Relaxed structures from a DFT study of the gas-phase oxidative addition Ru(CO)3 + PH3 → RuH(PH2)(CO)3

They can include metastable forms and fragments. Learned potentials proposed many of the starting structures.

A free molecule (3 C, 3 H, 3 O, 1 P and 1 Ru atoms, singlet), relaxed in ωB97X-D3(BJ):
11
pbc="F F F"
Ru -0.03 0.418 -0.006
C -0.181 2.108 -0.94
O -0.271 3.099 -1.497
C 1.898 0.305 -0.185
O 3.014 0.164 -0.35
C -1.93 0.034 -0.052
O -3.023 -0.265 -0.14
H -0.026 -0.304 -1.378
P 0.143 -1.239 1.596
H 1.262 -2.086 1.439
H -0.857 -2.234 1.512

The reactants' complex (3 C, 3 H, 3 O, 1 P and 1 Ru atoms, singlet), relaxed in ωB97X-D3(BJ):
11
pbc="F F F"
Ru 0.561 0.332 -0.023
C 2.316 0.894 0.488
O 3.364 1.255 0.764
C 1.199 -1.385 -0.53
O 1.512 -2.484 -0.65
C -0.207 1.139 1.517
O -0.669 1.434 2.526
P -1.558 -0.204 -0.819
H -1.951 0.513 -1.971
H -2.708 0.013 -0.034
H -1.86 -1.506 -1.268
